Calculated properties

Within r2SCAN+rVV10 shifted to the HSE06 gap, YAgCl4 (space group P2/m) is found to have a static refractive index n(0) of 1.81, an electronic dielectric constant of 3.29, a RI at 589 nm of 1.85, an optical anisotropy Δn in the long-wavelength limit of 0.062, a birefringence value (Δn) at λ = 589 nm of 0.070 and an Abbe number of 37.

RbBCl3 (space group Pnnm) was studied in r2SCAN+rVV10 shifted to the HSE06 gap, where its static refractive index n(0) equals 1.70, its electronic dielectric constant equals 2.88, its RI at 589 nm equals 1.72, its optical anisotropy Δn in the long-wavelength limit equals 0.052, its birefringence value (Δn) at λ = 589 nm equals 0.055 and its Abbe number equals 52.

SrZnIrO5 (space group C2/c) was studied in r2SCAN shifted to the HSE06 gap, where its static refractive index n(0) equals 2.80, its electronic dielectric constant equals 7.85, its RI at 589 nm equals 3.91, its optical anisotropy Δn in the long-wavelength limit equals 0.193, its birefringence value (Δn) at λ = 589 nm equals 0.696 and its direct optical absorption onset E_onset at 1 μm⁻¹ equals 1.62 eV.

CaMn2Bi2 (space group P21/m) was studied in r2SCAN shifted to the HSE06 gap, where its static refractive index n(0) equals 4.09, its electronic dielectric constant equals 16.8, its RI at 589 nm equals 4.01, its optical anisotropy Δn in the long-wavelength limit equals 0.357, its birefringence value (Δn) at λ = 589 nm equals 0.467 and its direct optical absorption onset E_onset at 1 μm⁻¹ equals 0.63 eV.

K2Be2Si6O15 (space group Cmc21) was studied in r2SCAN shifted to the HSE06 gap, where its static refractive index n(0) equals 1.52, its electronic dielectric constant equals 2.30, its RI at 589 nm equals 1.52, its optical anisotropy Δn in the long-wavelength limit equals 0.002, its birefringence value (Δn) at λ = 589 nm equals 0.003 and its Abbe number equals 86.

Within r2SCAN shifted to the HSE06 gap, NaCa2InF8 (space group Pmmm) is found to have a static refractive index n(0) of 1.47, an electronic dielectric constant of 2.16, a RI at 589 nm of 1.48, an optical anisotropy Δn in the long-wavelength limit of 0.016, a birefringence value (Δn) at λ = 589 nm of 0.016 and an Abbe number of 86.

Within r2SCAN+rVV10 shifted to the HSE06 gap, YInBr4 (space group C2/m) is found to have a static refractive index n(0) of 2.02, an electronic dielectric constant of 4.09, a RI at 589 nm of 2.11, an optical anisotropy Δn in the long-wavelength limit of 0.157, a birefringence value (Δn) at λ = 589 nm of 0.199 and an Abbe number of 15.

Within r2SCAN+U shifted to the HSE06 gap, Ce3CmZr4O14 (space group R-3m) is found to have a static refractive index n(0) of 2.03, an electronic dielectric constant of 4.12, a RI at 589 nm of 2.07, an optical anisotropy Δn in the long-wavelength limit of 0.007, a birefringence value (Δn) at λ = 589 nm of 0.008 and an Abbe number of 37.

Within r2SCAN+rVV10 shifted to the HSE06 gap, BiI2F (space group Immm) is found to have a static refractive index n(0) of 2.43, an electronic dielectric constant of 5.92, a RI at 589 nm of 2.67, an optical anisotropy Δn in the long-wavelength limit of 0.820, a birefringence value (Δn) at λ = 589 nm of 1.094 and an Abbe number of 7.3.

Within r2SCAN+rVV10 shifted to the HSE06 gap, K3Nd2YSe6 (space group C2/m) is found to have a static refractive index n(0) of 2.28, an electronic dielectric constant of 5.21, a RI at 589 nm of 2.43, an optical anisotropy Δn in the long-wavelength limit of 0.132, a birefringence value (Δn) at λ = 589 nm of 0.182 and an Abbe number of 10.

C14H18Fe (space group P-1) was studied in r2SCAN+rVV10 shifted to the HSE06 gap, where its static refractive index n(0) equals 1.81, its electronic dielectric constant equals 3.28, its RI at 589 nm equals 1.86, its optical anisotropy Δn in the long-wavelength limit equals 0.100, its birefringence value (Δn) at λ = 589 nm equals 0.136 and its direct optical absorption onset E_onset at 1 μm⁻¹ equals 2.87 eV.

Cs2K2HgBi2 (space group R-3m) was studied in r2SCAN shifted to the HSE06 gap + spin-orbit coupling, where its static refractive index n(0) equals 2.62, its electronic dielectric constant equals 6.87, its RI at 589 nm equals 3.53, its optical anisotropy Δn in the long-wavelength limit equals 0.756, its birefringence value (Δn) at λ = 589 nm equals 1.969 and its direct optical absorption onset E_onset at 1 μm⁻¹ equals 1.22 eV.